Calculated properties

| Formula | Case | Functional | Remark | ¹⁷O quadrupolar coupling constant C_Q [MHz] |
|---|---|---|---|---|
| amorphous oxide of Ga and Zn in the atomic ratio 1:5 | O atom (bonded to 1 Ga and 3 Zn at 1.84 to 2.09 Å), defect-free quenched configuration #6 | LAK on r²SCAN geometries | such values missed their lab check; a learned potential made the glass; the sign means little, as η is near 1 | 2.99 |
| amorphous In-Ga-Zn-O (In:Ga:Zn = 5:1:6) | O atom (bonded to 2 In and 2 Zn; 2.74 Å from the defect) at an O vacancy holding one H (charge +1; as H on metal; the missing O was bonded to 3 In and 1 Zn; nearest metals Zn at 2.0 Å, In at 2.3 Å, In at 2.4 Å, In at 2.8 Å and In at 2.8 Å) | LAK on r²SCAN geometries | such values missed their lab check; a learned potential made the glass | 2.15 |
| amorphous In-Ga-Zn-O (In:Ga:Zn = 1:1:2) | O atom (bonded to 2 In and 2 Zn; 3.15 Å from the defect) at interstitial H (charge -1; as H on metal; nearest metals Ga at 1.7 Å, Zn at 1.8 Å, Zn at 2.3 Å, Ga at 2.4 Å and Ga at 3.5 Å) | HSE06 on r²SCAN geometries | such values missed their lab check; a learned potential made the glass; usually not the lowest form at this charge | -4.67 |
| amorphous In-Ga oxide (In:Ga = 1:5) | O atom (bonded to 1 In and 2 Ga; 2.68 Å from the defect) at an O vacancy (charge +2; the missing O was bonded to 3 Ga; nearest metals Ga at 2.1 Å, Ga at 2.3 Å, Ga at 2.7 Å, Ga at 2.7 Å and Ga at 3.8 Å) | HSE06 on r²SCAN geometries | such values missed their lab check; a learned potential made the glass | 4.80 |